Calculated properties

C₂₀H₁₅N₃O₂ in #2 was studied in r2SCAN+rVV10, where its distance to the convex hull equals 210 meV atom⁻¹, its energy of cohesion equals 5.31 eV atom⁻¹ and its ρ_calc equals 1.42 g/cc.
CuScSnTeSe₂ in #63 was studied in r²SCAN, where its distance to the convex hull equals 110 meV atom⁻¹, its energy of cohesion equals 3.94 eV atom⁻¹, its ρ_calc equals 5.90 g/cc and its formation enthalpy with spin-orbit coupling equals -0.848 eV atom⁻¹.